Simulation summary

With r²SCAN ΔSCF, we obtain for a Ga atom (with a share of the trapped electrons; neighbours O at 2.01, 2.04, 2.05 and 2.13 Å; nearest metal Zn at 2.69 Å; 1.56 Å from the defect) at an O vacancy (charge 0; the missing O was bonded to 2 Ga and 1 Zn; nearest metals Zn at 1.5 Å, Ga at 1.6 Å, Ga at 2.3 Å, Ga at 2.5 Å and Ga at 3.4 Å) in a-In–Ga–Zn–O with cation ratio In:Ga:Zn = 2:1:1 (remark: not checked against measurements; a learned potential made the glass) a core-level Ga 2p binding-energy shift (relative to its element's mean in the defect-free film) of -0.32 eV.
With PBEsol ΔSCF on HSE06 geometries, we obtain for a Ga atom (bonded to 3 N at 1.93 to 1.94 Å; 2.0 Å from the defect's centre; 5.9 Å into the GaN from the interface at the Ga face (0001) of GaN) at an N vacancy (charge +1; 5.9 Å into the GaN from the interface at the N face (000-1) of GaN) in a stack of GaN/SiO2 heterostructure formed on the polar surfaces of GaN (remark: atoms' shifts narrowly missed their lab check; one small model of the interface) a core-level Ga 2p binding-energy shift (relative to the same atom without the defect) of 0.53 eV, an initial-state part of the Ga 2p shift (relative to the same atom without the defect) of 0.93 eV and a final-state (screening) part of the Ga 2p shift (relative to the same atom without the defect) of -0.40 eV.
Calculations on a Ga atom (neighbours O at 1.84, 1.84, 1.86 and 1.90 Å; nearest metal Zn at 3.08 Å; 3.13 Å from the defect) at an O vacancy (charge +2; the missing O was bonded to 1 Ga and 2 Zn; nearest metals Ga at 2.0 Å, Zn at 2.1 Å, Zn at 2.7 Å, Ga at 3.1 Å and Ga at 3.1 Å) in amorphous InGaZnO4 (cooled at 3 K/ps) with HSE06 ΔSCF on r²SCAN geometries (remark: not checked against measurements; a learned potential made the glass; the structure isn't a minimum in HSE06; includes a lasting rearrangement of the glass; without the cell's charged background, about 0.2 eV higher per unit of positive charge) yield a core-level Ga 2p binding-energy shift (relative to its element's mean in the defect-free film) of -0.46 eV.
Calculations on a Ga atom (neighbours O at 1.81, 1.82 and 1.86 Å; H at 1.58 Å; nearest metal Ga at 2.88 Å; 1.58 Å from the defect) at an O vacancy holding one H (charge -1; as H on metal; the missing O was bonded to 3 In and 1 Ga; nearest metals In at 2.0 Å, Ga at 2.1 Å, In at 2.2 Å, In at 2.4 Å and Ga at 3.2 Å) in amorphous In-Ga oxide (In:Ga = 1:1) with LAK ΔSCF on r²SCAN geometries (remark: not checked against measurements; a learned potential made the glass; it may ionize in a larger cell; metals trap two of the electrons, and in HSE06 such forms are almost never as stable as charge +1; without the cell's charged background, about 0.2 eV higher per unit of positive charge) yield a core-level Ga 2p binding-energy shift (relative to its element's mean in the defect-free film) of -0.22 eV.
Calculations on the nearest metal to an H on metal at an O vacancy holding one H (charge +1) in a-In–Ga–Zn–O with cation ratio In:Ga:Zn = 1:3:6 with r²SCAN ΔSCF (remark: not checked against measurements; a learned potential made the glass; without the cell's charged background, about 0.2 eV higher per unit of positive charge; some sites include a lasting rearrangement of the glass) yield a core-level Ga 2p binding-energy shift (relative to its element's mean in the defect-free film, mean over 8 sites where that is Ga) of 0.19 eV, a core-level Ga 2p binding-energy shift (relative to its element's mean in the defect-free film, lowest of 8 sites where that is Ga) of -0.19 eV and a core-level Ga 2p binding-energy shift (relative to its element's mean in the defect-free film, highest of 8 sites where that is Ga) of 0.46 eV.
With PBEsol ΔSCF on r²SCAN geometries, we obtain for the (O_As + As_Ga) complex in ZB GaAs (charge +1, atom: Ga with 1 O at 2.00 Å and 3 As at 2.44 to 2.51 Å, 2.0 Å from the defect) (remark: such values missed their lab check, which had only other elements; one k-point can split like atoms by about 0.3 eV) a core-level Ga 2p binding-energy shift (relative to the perfect crystal) of 0.50 eV.
With HSE06 ΔSCF on r²SCAN geometries, we obtain for a Ga atom (neighbours O at 1.88, 1.89 and 1.90 Å; H at 1.54 Å; nearest metal Ga at 3.01 Å; 1.54 Å from the defect) at an O vacancy holding two H (charge 0; as two H on metals; the missing O was bonded to 1 In, 1 Ga and 2 Zn; nearest metals Zn at 1.7 Å, Ga at 1.9 Å, Zn at 2.3 Å, In at 2.4 Å and Zn at 3.5 Å) in a-In–Ga–Zn–O with cation ratio In:Ga:Zn = 1:3:2 (remark: not checked against measurements; a learned potential made the glass) a core-level Ga 2p binding-energy shift (relative to its element's mean in the defect-free film) of 0.55 eV.
With HSE06 ΔSCF, we obtain for a Ga atom (bonded to 5 O at 1.88 to 2.12 Å; 5.9 Å into the amorphous InGaZn4O7 from the interface) in a stack of a-Al2O3/a-InGaZn4O7 stack (remark: atoms' shifts narrowly missed their lab check; one small model of the interface) a core-level Ga 2p binding-energy shift (relative to the mean line inside the amorphous InGaZn4O7) of 0.43 eV.
Calculations on a Ga atom (neighbours O at 1.81, 1.83, 1.84 and 1.87 Å; nearest metal Zn at 3.08 Å) in a-In–Ga–Zn–O with cation ratio In:Ga:Zn = 4:2:3 (sample 3, generated by quenching, no defect introduced) with LAK ΔSCF on r²SCAN geometries (remark: not checked against measurements; a learned potential made the glass) yield a core-level Ga 2p binding-energy shift (relative to its element's mean in the defect-free film) of -0.22 eV.
With r²SCAN ΔSCF, we obtain for a Ga atom (with a share of the trapped electrons; neighbours O at 1.91, 1.98, 2.05 and 2.27 Å; nearest metal Ga at 2.56 Å; 1.57 Å from the defect) at an O vacancy (charge 0; the missing O was bonded to 2 Ga and 1 Zn; nearest metals Ga at 1.6 Å, Ga at 1.6 Å, Zn at 2.9 Å, Zn at 3.4 Å and Zn at 3.4 Å) in a-GaZnO (Ga:Zn = 1:2) (remark: not checked against measurements; a learned potential made the glass; includes a lasting rearrangement of the glass) a core-level Ga 2p binding-energy shift (relative to its element's mean in the defect-free film) of 0.07 eV.
With LAK ΔSCF on r²SCAN geometries, we obtain for a Ga atom (with a share of the trapped electrons; neighbours O at 1.89, 1.94, 1.95 and 2.07 Å; nearest metal In at 2.75 Å; 1.75 Å from the defect) at an O vacancy (charge 0; the missing O was bonded to 1 In and 2 Ga; nearest metals In at 1.6 Å, Ga at 1.7 Å, Ga at 2.1 Å, Ga at 3.5 Å and Ga at 3.7 Å) in a-In–Ga–Zn–O with cation ratio In:Ga:Zn = 1:2:1 (remark: not checked against measurements; a learned potential made the glass) a core-level Ga 2p binding-energy shift (relative to its element's mean in the defect-free film) of -0.46 eV.
With r²SCAN ΔSCF, we obtain for a Ga atom (with a share of the trapped electrons; neighbours O at 1.87, 1.88 and 1.92 Å; nearest metal In at 2.54 Å; 1.44 Å from the defect) at an O vacancy (charge 0; the missing O was bonded to 1 In and 2 Ga; nearest metals Ga at 1.4 Å, Ga at 2.0 Å, In at 2.1 Å, Ga at 3.4 Å and Ga at 3.4 Å) in a-InGaO (In:Ga = 1:2) (remark: not checked against measurements; a learned potential made the glass) a core-level Ga 2p binding-energy shift (relative to its element's mean in the defect-free film) of 0.06 eV.